DFT results

Calculations on a single W adatom on Ta(110) with Ru in a quarter of its top layer with transition-state theory on PBEsol with r2SCAN+rVV10's prefactor (remark: not checked against measurements; the added element's arrangement is assumed) yield a jump rate per path along the easiest diffusion direction at 25 °C of 3.7e-17 s⁻¹, a jump rate per path along the easiest diffusion direction at 100 °C of 2.5e-11 s⁻¹, a jump rate per path along the easiest diffusion direction at 250 °C of 0.00011 s⁻¹ and a jump rate per path along the easiest diffusion direction at 400 °C of 0.53 s⁻¹.

Calculations on the reaction CoCp(CO)2* → Co(CO)2* + (Cp)* on Co/Si-terminated CoSi(100) precovered with 1.9 (Cp) per nm² (in-plane cell area 1.56 nm²) with RPBE//rev-vdW-DF2 (remark: an adsorbed state may be short-lived; the barrier may be far too high, as the path may not begin at the reactant's lowest pose) yield an E$_a$ from the adsorbed reactant of 0.91 eV.